Calculated properties

Compound, Space group, Method, Formation energy per atom [eV per atom]
CaYV2O6, P21, r2SCAN+U, -3.13